Calculated properties

r2SCAN+U predicts that InGeMoO6 (P42nm) has an E_above_hull of 43 meV/atom and a ρ_calc of 6.35 g/cm^3.
r2SCAN+rVV10 predicts that NaAuTe2 (P21/c) has an E_above_hull of 0.0 meV/atom, an E_coh per atom of 2.96 eV per atom, a ρ_calc of 6.79 g/cm^3 and a formation energy with SOC of -0.471 eV per atom.